With r²SCAN+rVV10, we obtain for adsorbed OH on β-Si$_3$N$_4$(0001) with surface densities of 6.0 nm⁻² NH$_2$ and 6.0 nm⁻² NH (associative (non-dissociative) adsorption at 0.67 nm⁻²) (remark: a self-trapped state could be lower; the gap nearly closes, so it's sensitive to the cell and method) a shortest N-H···O hydrogen bond length, from surface H to acceptor O of 1.90 Å and a largest change in O-H bond length on adsorption of -0.009 Å.
Calculations on 1,2,4-triazole adsorbed on TiN(111), with a full layer of O in the places of the next N, and H on one O in three (associative (non-dissociative) adsorption at 1.08 nm⁻²) with r²SCAN+rVV10 (remark: an idealized termination) yield a shortest O-H···N hydrogen bond length, from surface H to acceptor N of 1.60 Å, a largest change in N-H bond length on adsorption of 0.033 Å, a largest change in C-N bond length on adsorption of -0.010 Å and a largest Δr(N–N) upon adsorption of -0.002 Å.
With r²SCAN+rVV10, we obtain for HCl adsorbed on 4H-SiC(0001), with one OH on each top Si atom (coverage 1.02 per nm², intact) (remark: an idealized termination) a shortest hydrogen bond donated by the adsorbate's Cl-H group, H···O distance of 1.73 Å and a largest change in Cl-H bond length on adsorption of 0.035 Å.
Calculations on Si(OEt)4 adsorbed on α-quartz SiO2(0001) with 9.7 geminal silanols per nm² (associative (non-dissociative) adsorption at 0.70 nm⁻²) with r²SCAN+rVV10 yield a d$_{min}$(H···O) for O-H···O hydrogen bonds donated by the surface of 1.71 Å, a largest change in C-O bond length on adsorption of 0.024 Å and a largest change in Si-O bond length on adsorption of -0.016 Å.
Calculations on MeOH adsorbed on Si(100)-(2×1), with one OH and one H on each dimer, and every OH on the same side of the row (associative (non-dissociative) adsorption at 0.85 nm⁻²) with r²SCAN+rVV10 yield a d$_{min}$(H···O) for O-H···O hydrogen bonds donated by the surface of 1.65 Å, a largest change in O-H bond length on adsorption of 0.016 Å, a largest change in C-H bond length on adsorption of -0.007 Å and a largest change in C-O bond length on adsorption of 0.006 Å.
Calculations on NO adsorbed on the hydroxylated α-Al$_2$O$_3$ (0001) surface (15.3 bridging OH nm⁻²) (associative (non-dissociative) adsorption at 0.73 nm⁻²) with r²SCAN+rVV10 yield a shortest O-H···N hydrogen bond length, from surface H to acceptor N of 2.31 Å and a largest change in N-O bond length on adsorption of 0.007 Å.
With r²SCAN+rVV10, we obtain for W(CO)$_6$ on amorphous InGaZnO$_4$ with 6.9 OH/nm² (associative (non-dissociative) adsorption at 0.86 nm⁻²) (remark: one small patch, and a learned potential made the glass; the surface is metastable, as it has a lower form) a d$_{min}$(H···O) for O-H···O hydrogen bonds donated by the surface of 2.20 Å and a largest change in W-C bond length on adsorption of 0.020 Å.
Calculations on EtSH adsorbed on GaN(0001), with OH on three in four of the top Ga atoms and H2O on the rest (associative (non-dissociative) adsorption at 0.95 nm⁻²) with r²SCAN+rVV10 (remark: the slab has an unscreened polarization field; the surface is metastable, as it has a lower form) yield a shortest hydrogen bond donated by the adsorbate's S-H group, H···O distance of 2.01 Å and a largest change in S-H bond length on adsorption of 0.012 Å.